DFT results

alpha-alumina in R-3c, #167, Sn_Al, charge -1
functional: DFT-PBEsol
distance from Sn to O (the 3 nearest O): 2.14 Å
stretching force constant between Sn and O (the 3 nearest O): 7.6 eV/Å²
distance from Sn to O (the 4th to 6th nearest O): 2.41 Å
stretching force constant between Sn and O (the 4th to 6th nearest O): 1.4 eV/Å²

beta-gallium oxide in C2/m, #12, Sn_Ga, octahedral Ga site, charge +1
functional: DFT-HSE06
distance from Sn to O (the 3 nearest O): 2.02 Å
stretching force constant between Sn and O (the 3 nearest O): 11.0 eV/Å²
distance from Sn to O (the 4th nearest O): 2.07 Å
stretching force constant between Sn and O (the 4th nearest O): 8.2 eV/Å²
distance from Sn to O (the 5th to 6th nearest O): 2.10 Å
stretching force constant between Sn and O (the 5th to 6th nearest O): 6.3 eV/Å²